{"compound": "Mn4Fe3Rh2", "space_group": "P-3m1", "method": "r²SCAN", "magnetic moment [μB/atom]": 0.3}